{"formula": "NbRh2Pt", "sg": "P4/mmm", "case": "neutral Rh-on-Nb antisite, 32-atom cell, from the pure elements", "xc": "r2SCAN+D3(BJ)", "defect formation energy [eV]": 3.00}
{"formula": "LuTlS₂", "sg": "R-3m", "case": "In dopant on a Tl site (In_Tl), substituted fraction x = 1/7", "xc": "HSE", "computed maximum gap around the Fermi energy [eV]": 1.683, "computed energy gap between occupied and unoccupied states [eV]": 1.683}
{"formula": "Ir₂CuZn₅", "sg": "I4/mmm", "case": "neutral antisite Cu on the Zn sublattice (Cu_Zn) (next to 4 Ir and 8 Zn), supercell size: 32 atoms, reference: pure elements", "xc": "MACE-MPA-0 (machine-learned potential)", "defect formation energy [eV]": -0.02}
{"formula": "cubic SmH₂(3 1 1) slab", "case": "8.2 Å slab", "xc": "GGA-PBEsol", "geometric slab thickness excluding atomic radii [angstrom]": 7.286, "min. internuclear distance [angstrom]": 2.234}